DFT results

amorphous SiO2 slab with an areal density of 4.1 OH per nm², etch step (*O)3SiF + HF(g) → (*O)2SiF2 + *OH (HF breaking the Si-O back bond), site with one Si atom initially bonded to one F (1.58 Å) and three O (1.60, 1.61, 1.63 Å), 1.45 nm² surface cell
functional: transition-state theory on ωB97M-V//r2SCAN+rVV10
remark: r2SCAN+rVV10 missed its lab check on barriers; one patch of a glass that a learned potential made; one site of one small amorphous model; the reference surface relaxed to a lower form; the surface is metastable, as it has a lower form
log10 of the rate constant of crossing the barrier in s⁻¹ (from the adsorbed state, 25 °C): -10.1
log10 of the rate constant of crossing the barrier in s⁻¹ (from the adsorbed state, 250 °C): -0.3
log10 of the rate constant of crossing the barrier in s⁻¹ (from the adsorbed state, 600 °C): 4.9

H-covered Ge(110) with one adatom bound to each topmost Ge, etch step (*Ge)(*GeH)GeF2 + HF(g) + HF(g) → (*GeH)GeF3 + *GeH + HF(g) (HF breaking the Ge-Ge back bond, with a second HF as the proton's relay; once the site has reacted with 1 HF), simulation box with 1.36 nm² in-plane area
functional: transition-state theory on RPBE//r2SCAN+rVV10
remark: r2SCAN+rVV10 missed its lab check on barriers; a higher saddle may lie on the way; the relay never takes the proton
log10 of the rate constant of crossing the barrier in s⁻¹ (from the adsorbed state, 25 °C): -13.7
log10 of the rate constant of crossing the barrier in s⁻¹ (from the adsorbed state, 250 °C): -2.4
log10 of the rate constant of crossing the barrier in s⁻¹ (from the adsorbed state, 600 °C): 3.6